r2SCAN+rVV10 gives PdZrF₈ [P4₂/m, tetragonal] a net spin moment of 0.0 μB per atom.

HSE06 predicts that K₂₃Zr₁₂ClO₃₆ [P1, triclinic] has a net spin moment of 0.0 μB per atom.

r2SCAN+rVV10 gives Be₃Bi₂P₄ [Pna2₁, orthorhombic] a net spin moment of 0.0 μB per atom.

r2SCAN+U gives GaMo₂O₆ [Pc, monoclinic] a net spin moment of 0.0 μB per atom.

r2SCAN gives FeNi₃Ge₄ [R3, rhombohedral] a net spin moment of 0.0 μB per atom.

r2SCAN gives Ta₃Si [Pnma, orthorhombic] a net spin moment of 0.0 μB per atom.

r2SCAN predicts that Ag₃RhHfO₅ [Cc, monoclinic] has a net spin moment of 0.0 μB per atom.

r2SCAN predicts that Li₆Ba₃Fe₃Al₃As₈P [Pmmn, orthorhombic] has a net spin moment of 0.0 μB per atom.

r2SCAN+rVV10 predicts that K2AsSe3 [C2/m] has a net spin moment of 0.0 μB per atom.

r2SCAN gives Al₂Ge₂O₇ [P2/m, monoclinic] a net spin moment of 0.0 μB per atom.

r2SCAN+rVV10 gives IrTaNbO₇ [P1, triclinic] a net spin moment of 0.0 μB per atom.

r2SCAN gives RhPd₂ [Immm, orthorhombic] a net spin moment of 0.8 μB per atom.

r2SCAN predicts that La₃MoAs₅ [P6₃/m, hexagonal] (remark: the magnetic order is undecided) has a net spin moment of 0.2 μB per atom.

r2SCAN predicts that BaZnSb₂O₅ [I4̄c2, tetragonal] has a net spin moment of 0.0 μB per atom.

r2SCAN+rVV10 gives La₂Ni₂Te₅ [C2, monoclinic] (remark: the magnetic order is undecided) a net spin moment of 0.0 μB per atom.

r2SCAN+rVV10 predicts that Ru2O2(SO4) [P2/c] has a net spin moment of 0.0 μB per atom.